Computed values

## Zr₂O₂STe [P2₁]
LDA results
lowest optical phonon at the zone centre (negative if imaginary): 109.8 cm⁻¹

## Ga₂AlAs₂Sb [I-4m2]
PET-OMAD-S (machine-learned potential) results
lowest optical phonon at the zone centre (negative if imaginary): 60.86 cm⁻¹

## Fe₅Co₂ [C2/m]
PET-OMat-S (machine-learned potential) results
lowest optical phonon at the zone centre (negative if imaginary): 118.1 cm⁻¹

## Pt₂CdSn [P-6m2]
PET-OMAD-S (machine-learned potential) results
lowest optical phonon at the zone centre (negative if imaginary): 102.6 cm⁻¹

## Hf₂TaNbC₄ [C2/m]
PET-OMat-S (machine-learned potential) results
lowest optical phonon at the zone centre (negative if imaginary): 119.4 cm⁻¹

## Al₂AsSb [Cm]
PBEsol results
lowest optical phonon at the zone centre (negative if imaginary): 48.71 cm⁻¹

## magnesium metasilicate [C2/m]
rigid-ion Morse (force field) results
lowest optical phonon at the zone centre (negative if imaginary): -166.4 cm⁻¹

## AuCuSb [Pmm2]
PET-OMat-S (machine-learned potential) results
lowest optical phonon at the zone centre (negative if imaginary): 17.28 cm⁻¹

## beta-InSe [P63/mmc], sheet, 1 layer
r2SCAN+D3(BJ) results
lowest optical phonon at the zone centre (negative if imaginary): 38.17 cm⁻¹

## Hg₄ZnSe₅ [R3m]
PET-OMat-S (machine-learned potential) results
lowest optical phonon at the zone centre (negative if imaginary): 19.31 cm⁻¹

## ScNbB₂ [Pmn2₁]
PET-MAD-S 1.6 (machine-learned potential) results
lowest optical phonon at the zone centre (negative if imaginary): 178.1 cm⁻¹

## HfTiGe₂Si₂ [F222]
PBEsol results
lowest optical phonon at the zone centre (negative if imaginary): 103.8 cm⁻¹